Simulation summary

[the study of doping limits (r²SCAN, against HSE06's band edges)] BaAg2SiSe4 in I-42m, #121: n-type pinning energy below the CBM = 0.87 eV